Calculations on sodium bismuth iron oxide (NaBi2FeO6) (space group R3) with r²SCAN+U yield a gap slope with pressure of 0.9 meV/GPa, a theoretical gap slope with log volume of -0.09 eV, a theoretical least direct gap slope with log volume of -0.60 eV, a log moment slope with log volume of 0.02 and a hydrostatic bulk modulus of 104 GPa.
Calculations on FrS2AtO8 (space group C2/m) with DFT (r2SCAN) yield a r2SCAN gap without the coupling of 3.01 eV.